DFT results

Task: estimate the harmonic transition-state theory on r2SCAN+rVV10//rev-vdW-DF2 result for PH₂_ads → PH_ads + H_ads on silicon-terminated CoSi₂(111) (remark: the same calculation in rev-vdW-DF2 missed its lab check on barriers; the barrier may be too low, as DFT didn't follow the whole path).
Answer: base-10 logarithm of the forward reaction rate constant in s⁻¹ at 200 °C 7.8, base-10 logarithm of the forward reaction rate constant in s⁻¹ at 300 °C 8.8, base-10 logarithm of the forward reaction rate constant in s⁻¹ at 400 °C 9.4 and log10 of the backward rate constant in site⁻¹ s⁻¹ at 300 °C and unit coverages 6.5

Task: estimate the harmonic transition-state theory on optB88-vdW//rev-vdW-DF2 result for the reaction SiH2I2* → SiH2I* + I* on Si/Ti-terminated C54-TiSi2(131) (axes a < b < c) (remark: the same calculation in rev-vdW-DF2 missed its lab check on barriers; an adsorbate has partly split; it probably has a faster way to split).
Answer: base-10 logarithm of the forward reaction rate constant in s⁻¹ at 200 °C 11.4, base-10 logarithm of the forward reaction rate constant in s⁻¹ at 300 °C 11.6 and base-10 logarithm of the forward reaction rate constant in s⁻¹ at 400 °C 11.7

Task: estimate the harmonic transition-state theory on RPBE//rev-vdW-DF2 result for cyclo[C(CH₂CH₂)CHCHCHCHCH](ads) + O(ads) → cyclo[C(CHCH₂)CHCHCHCHCH](ads) + OH(ads) on Ru(101̄5) (remark: a lower path, on which other bonds change too, may exist).
Answer: log10(k_f/s⁻¹) at 200 °C, per site at unit coverages -7.8, log10(k_f/s⁻¹) at 300 °C, per site at unit coverages -4.2, log10(k_f/s⁻¹) at 400 °C, per site at unit coverages -1.7 and log10 of the backward rate constant in site⁻¹ s⁻¹ at 300 °C and unit coverages -6.6

Task: estimate the harmonic transition-state theory on RPBE//rev-vdW-DF2 result for the reaction MoO(Cp)* → Mo(Cp)* + O* on Mo(110) (remark: the barrier may be too low, as DFT didn't follow the whole path).
Answer: base-10 logarithm of the forward reaction rate constant in s⁻¹ at 200 °C 5.5, base-10 logarithm of the forward reaction rate constant in s⁻¹ at 300 °C 6.7, base-10 logarithm of the forward reaction rate constant in s⁻¹ at 400 °C 7.6 and log10 of the backward rate constant in site⁻¹ s⁻¹ at 300 °C and unit coverages 5.9

Task: estimate the harmonic transition-state theory on r2SCAN+rVV10//rev-vdW-DF2 result for the reaction AlHCl2* → AlCl2* + H* on Al/Ni-terminated NiAl(110) (remark: the same calculation in rev-vdW-DF2 missed its lab check on barriers).
Answer: base-10 logarithm of the forward reaction rate constant in s⁻¹ at 200 °C 13.0, base-10 logarithm of the forward reaction rate constant in s⁻¹ at 300 °C 13.0, base-10 logarithm of the forward reaction rate constant in s⁻¹ at 400 °C 13.1, log10 of the backward rate constant in site⁻¹ s⁻¹ at 300 °C and unit coverages 11.4 and log10 of the fraction of gas-phase collisions with the surface that lead to reaction at 300 °C 0.0

Task: estimate the harmonic transition-state theory on r2SCAN+rVV10//rev-vdW-DF2 result for the reaction HMe-amd* → Me-amd* + H* on Ir(111) (HMe-amd: N,N'-dimethylacetamidine, Me-amd: N,N'-dimethylacetamidinate) (remark: the same calculation in rev-vdW-DF2 missed its lab check on barriers).
Answer: base-10 logarithm of the forward reaction rate constant in s⁻¹ at 200 °C 8.3, base-10 logarithm of the forward reaction rate constant in s⁻¹ at 300 °C 9.3, base-10 logarithm of the forward reaction rate constant in s⁻¹ at 400 °C 10.1, log10 of the backward rate constant in site⁻¹ s⁻¹ at 300 °C and unit coverages 5.2 and log10 of the fraction of gas-phase collisions with the surface that lead to reaction at 300 °C 0.0

Q: What does harmonic transition-state theory on optB88-vdW//rev-vdW-DF2 give for the elementary step RhCl(PF₃)₂* + Al* → Rh(PF₃)₂* + AlCl* on Rh(211) (remark: the same calculation in rev-vdW-DF2 missed its lab check on barriers; a bond is so stretched that an adsorbate may be little more than its pieces; the barrier may be far too high, as the path may not begin at the reactant's lowest pose; only an estimate, as no saddle converged)?
A: The log10(k_f/s⁻¹) at 200 °C, per site at unit coverages is 8.8, the log10(k_f/s⁻¹) at 300 °C, per site at unit coverages is 9.4 and the log10(k_f/s⁻¹) at 400 °C, per site at unit coverages is 9.9.

Task: estimate the harmonic transition-state theory on optB88-vdW//rev-vdW-DF2 result for the reaction Ir(Me-amd)(CO)* → Ir(Me-amd)* + CO* on Al/Ir-terminated IrAl(110) (Me-amd: N,N'-dimethylacetamidinate) (remark: the same calculation in rev-vdW-DF2 missed its lab check on barriers).
Answer: base-10 logarithm of the forward reaction rate constant in s⁻¹ at 200 °C 0.6, base-10 logarithm of the forward reaction rate constant in s⁻¹ at 300 °C 2.7, base-10 logarithm of the forward reaction rate constant in s⁻¹ at 400 °C 4.2 and log10 of the backward rate constant in site⁻¹ s⁻¹ at 300 °C and unit coverages 4.1

Task: estimate the harmonic transition-state theory on optB88-vdW//rev-vdW-DF2 result for the reaction RuCl4* + H* → RuCl3* + HCl* on Ru/Si-terminated CsCl-type RuSi(110) (remark: the same calculation in rev-vdW-DF2 missed its lab check on barriers; only an estimate, as no saddle converged).
Answer: log10(k_f/s⁻¹) at 200 °C, per site at unit coverages 2.7, log10(k_f/s⁻¹) at 300 °C, per site at unit coverages 4.6, log10(k_f/s⁻¹) at 400 °C, per site at unit coverages 6.0 and log10 of the backward rate constant in site⁻¹ s⁻¹ at 300 °C and unit coverages 10.1

Q: What does harmonic transition-state theory on optB88-vdW//rev-vdW-DF2 give for the reaction SiH2N(C(CH3)(NCH(CH3)2))(CH(CH3)2)* → iPr-amd* + SiH2* on Ni/Si-terminated NiSi(111) (iPr-amd: N,N'-diisopropylacetamidinate) (remark: the same calculation in rev-vdW-DF2 missed its lab check on barriers)?
A: The base-10 logarithm of the forward reaction rate constant in s⁻¹ at 200 °C is 4.6, the base-10 logarithm of the forward reaction rate constant in s⁻¹ at 300 °C is 5.9, the base-10 logarithm of the forward reaction rate constant in s⁻¹ at 400 °C is 6.9 and the log10 of the backward rate constant in site⁻¹ s⁻¹ at 300 °C and unit coverages is 2.5.

Q: What does harmonic transition-state theory on rev-vdW-DF2 give for the elementary step CH₂CH₂OH* + * → CH₂CHOH* + H* on W(110) (remark: this method missed its lab check on barriers)?
A: The base-10 logarithm of the forward reaction rate constant in s⁻¹ at 200 °C is 10.5, the base-10 logarithm of the forward reaction rate constant in s⁻¹ at 300 °C is 10.8, the base-10 logarithm of the forward reaction rate constant in s⁻¹ at 400 °C is 11.1 and the log10 of the backward rate constant in site⁻¹ s⁻¹ at 300 °C and unit coverages is 4.6.

Q: What does harmonic transition-state theory on rev-vdW-DF2 give for the reaction Al(CH3CH(CH2)CH3)I2* → Al(CH3CH(CH2)CH3)I* + I* on Al-terminated θ-CuAl2(001) (remark: this method missed its lab check on barriers)?
A: The base-10 logarithm of the forward reaction rate constant in s⁻¹ at 200 °C is 11.0, the base-10 logarithm of the forward reaction rate constant in s⁻¹ at 300 °C is 11.4, the base-10 logarithm of the forward reaction rate constant in s⁻¹ at 400 °C is 11.6, the log10 of the backward rate constant in site⁻¹ s⁻¹ at 300 °C and unit coverages is 12.0 and the log10 of the fraction of gas-phase collisions with the surface that lead to reaction at 300 °C is 0.0.

Q: What does harmonic transition-state theory on r2SCAN+rVV10//rev-vdW-DF2 give for the dissociation of adsorbed AlH(CH₃)I into adsorbed AlHI and CH₃ on the Al-terminated Al₃Ti(110) surface (remark: the same calculation in rev-vdW-DF2 missed its lab check on barriers)?
A: The base-10 logarithm of the forward reaction rate constant in s⁻¹ at 200 °C is 7.5, the base-10 logarithm of the forward reaction rate constant in s⁻¹ at 300 °C is 8.3, the base-10 logarithm of the forward reaction rate constant in s⁻¹ at 400 °C is 8.8, the log10 of the backward rate constant in site⁻¹ s⁻¹ at 300 °C and unit coverages is 12.3 and the log10 of the fraction of gas-phase collisions with the surface that lead to reaction at 300 °C is 0.0.

Q: What does harmonic transition-state theory on rev-vdW-DF2 give for the elementary step Ti(NH₂)* → Ti(NH)* + H* at the N/Ti-terminated (100) surface of TiN (remark: this method missed its lab check on barriers; the barrier may be too low, as DFT didn't follow the whole path)?
A: The base-10 logarithm of the forward reaction rate constant in s⁻¹ at 200 °C is 5.5, the base-10 logarithm of the forward reaction rate constant in s⁻¹ at 300 °C is 6.8, the base-10 logarithm of the forward reaction rate constant in s⁻¹ at 400 °C is 7.7 and the log10 of the backward rate constant in site⁻¹ s⁻¹ at 300 °C and unit coverages is 9.3.

Q: What does harmonic transition-state theory on rev-vdW-DF2 give for the reaction Mo(OH)Cl2* → Mo(OH)Cl* + Cl* on Mo/N-terminated β-Mo2N(001) (remark: this method missed its lab check on barriers)?
A: The base-10 logarithm of the forward reaction rate constant in s⁻¹ at 200 °C is 12.2, the base-10 logarithm of the forward reaction rate constant in s⁻¹ at 300 °C is 12.3, the base-10 logarithm of the forward reaction rate constant in s⁻¹ at 400 °C is 12.3 and the log10 of the backward rate constant in site⁻¹ s⁻¹ at 300 °C and unit coverages is 10.2.

Q: What does harmonic transition-state theory on RPBE//rev-vdW-DF2 give for the reaction Si(CH3)(OCH(CH2N(CH3)2)(CH3))* → SiOCH(CH2N(CH3)2)(CH3)* + CH3* on Ni(111)?
A: The base-10 logarithm of the forward reaction rate constant in s⁻¹ at 200 °C is 1.6, the base-10 logarithm of the forward reaction rate constant in s⁻¹ at 300 °C is 3.5, the base-10 logarithm of the forward reaction rate constant in s⁻¹ at 400 °C is 4.9 and the log10 of the backward rate constant in site⁻¹ s⁻¹ at 300 °C and unit coverages is 6.4.

Task: estimate the harmonic transition-state theory on r2SCAN+rVV10//rev-vdW-DF2 result for the reaction OH* → H* + O* on Si-terminated tetragonal MoSi2(112) precovered with 12.1 O per nm² (lateral cell area: 1.24 nm²) (remark: the same calculation in rev-vdW-DF2 missed its lab check on clean surfaces' barriers; the surface itself rearranges; the layer rearranges into a higher form than its reference, and a lower one may exist; the layer has a lower arrangement that the search missed; the barrier may be too high, as the path starts above the reactants' lowest state; may include a further rebuilding of the surface).
Answer: base-10 logarithm of the forward reaction rate constant in s⁻¹ at 200 °C -6.9, base-10 logarithm of the forward reaction rate constant in s⁻¹ at 300 °C -3.5, base-10 logarithm of the forward reaction rate constant in s⁻¹ at 400 °C -1.1 and log10 of the backward rate constant in site⁻¹ s⁻¹ at 300 °C and unit coverages 0.0

Q: What does harmonic transition-state theory on RPBE//rev-vdW-DF2 give for the reaction Ti(CH3CH(CH3)O)4* → Ti(CH3CH(CH3)O)3(CH3C(CH3)O)* + H* on Al-terminated γ-TiAl(110)?
A: The base-10 logarithm of the forward reaction rate constant in s⁻¹ at 200 °C is -2.5, the base-10 logarithm of the forward reaction rate constant in s⁻¹ at 300 °C is 0.4, the base-10 logarithm of the forward reaction rate constant in s⁻¹ at 400 °C is 2.4, the log10 of the backward rate constant in site⁻¹ s⁻¹ at 300 °C and unit coverages is 3.5 and the log10 of the fraction of gas-phase collisions with the surface that lead to reaction at 300 °C is -18.8.

Q: What does harmonic transition-state theory on RPBE//rev-vdW-DF2 give for the reaction RhF* + H* → Rh* + HF* on Si-terminated MnP-type RhSi(011) (axes b < a < c) (remark: a bond is so stretched that an adsorbate may be little more than its pieces; the saddle is only one stage's, and another may be higher; the barrier may be far too high, as the path may not begin at the reactant's lowest pose; the path may not begin at the reactant's pose; DFT didn't follow the whole path)?
A: The log10(k_f/s⁻¹) at 200 °C, per site at unit coverages is -0.4, the log10(k_f/s⁻¹) at 300 °C, per site at unit coverages is 1.9 and the log10(k_f/s⁻¹) at 400 °C, per site at unit coverages is 3.6.

Task: estimate the harmonic transition-state theory on optB88-vdW//rev-vdW-DF2 result for the reaction Si2* → 2 Si* on Si-terminated Mo3Si(110) (remark: the same calculation in rev-vdW-DF2 missed its lab check on barriers).
Answer: base-10 logarithm of the forward reaction rate constant in s⁻¹ at 200 °C 8.9, base-10 logarithm of the forward reaction rate constant in s⁻¹ at 300 °C 9.5, base-10 logarithm of the forward reaction rate constant in s⁻¹ at 400 °C 10.0 and log10 of the backward rate constant in site⁻¹ s⁻¹ at 300 °C and unit coverages 9.2

Q: What does harmonic transition-state theory on RPBE//rev-vdW-DF2 give for the reaction SiH3I* → SiH2I* + H* on Si-terminated PtSi(011) (axes b < a < c) (remark: the reactant is unbound in this method, so this means little)?
A: The base-10 logarithm of the forward reaction rate constant in s⁻¹ at 200 °C is 9.2, the base-10 logarithm of the forward reaction rate constant in s⁻¹ at 300 °C is 9.7 and the base-10 logarithm of the forward reaction rate constant in s⁻¹ at 400 °C is 10.0.

Q: What does harmonic transition-state theory on RPBE//rev-vdW-DF2 give for the elementary step RuHCl3* + * → RuCl3* + H* on RuAl(100) with Al termination?
A: The base-10 logarithm of the forward reaction rate constant in s⁻¹ at 200 °C is 0.5, the base-10 logarithm of the forward reaction rate constant in s⁻¹ at 300 °C is 2.8 and the base-10 logarithm of the forward reaction rate constant in s⁻¹ at 400 °C is 4.5.

Q: What does harmonic transition-state theory on rev-vdW-DF2 give for the TaN(101̄1) surface reaction CH₂NH₂* → CHNH₂* + H* (ε phase, N-terminated slab) (remark: this method missed its lab check on barriers)?
A: The base-10 logarithm of the forward reaction rate constant in s⁻¹ at 200 °C is 5.6, the base-10 logarithm of the forward reaction rate constant in s⁻¹ at 300 °C is 6.8, the base-10 logarithm of the forward reaction rate constant in s⁻¹ at 400 °C is 7.7 and the log10 of the backward rate constant in site⁻¹ s⁻¹ at 300 °C and unit coverages is 1.2.